DFT results

Q: What does r²SCAN on HSE06 geometries give for a calcium–calcium defect pair (Ca<sub>Y</sub>–Ca<sub>Y</sub>) in cubic yttrium oxide (charge -1, spin 1/2, on the Y site with 6 O at a mean 2.28 Å and the Y site with 6 O at a mean 2.28 Å, about C1 symmetry, nucleus: O with 4 Y at 2.25 to 2.37 Å, 2.89 Å from the atom with the most spin) (remark: this charge is never the stable one)?
A: The quadrupole coupling eQVzz/h of ¹⁷O is 1.34 MHz and the net spin on the atom (in its Voronoi cell) is 0.081 electrons.

Q: What does r²SCAN on HSE06 geometries give for a lithium–fluorine defect pair (Li<sub>Ga</sub>–F<sub>O</sub>) in beta-gallium oxide (space group C2/m) (charge +1, spin 1, on the Ga site with 4 O at a mean 1.84 Å and the O site with 3 Ga at a mean 1.91 Å, about Cs symmetry, nucleus: O with 2 Ga at 1.89 to 2.01 Å and 1 Li at 1.93 Å, with the most spin, mean of 2 alike)?
A: The quadrupole coupling eQVzz/h of ¹⁷O is -10.7 MHz and the net spin on the atom (in its Voronoi cell) is 0.744 electrons.